According to RPBE, diffusion of the Si self-interstitial along the Σ11 (113)[1-10] symmetric tilt grain boundary in fluorite CoSi2 (remark: not checked against measurements; the defect's lowest form includes an antisite, and might come apart) has a point-defect segregation energy from bulk CoSi2 (negative if exothermic) of -0.36 eV.